1. Sn3GeO4 in Cm, #8: DFT-LDA electron effective mass 0.30 m_e
2. SnSi5C2 in Cm, #8: GFN1-xTB (tight binding) density of states within about 0.2 eV of the Fermi level 0.201 states/eV per atom
3. RhCu in Pmma, #51: revTPSS density of states within about 0.2 eV of the Fermi level 1.114 states/eV per atom, mean Fermi velocity 2.863 10⁵ m/s, spin polarisation near the Fermi level -23.16 %, largest spin moment on one atom 0.749 μB
4. CsScCl4 in P42/nmc, #137, +1% biaxial strain in the (001) plane: PET-MAD-S 1.6 (machine-learned potential) energy relative to the unstrained cell 0.429 meV/atom, mean in-plane stress, positive in tension 0.172 GPa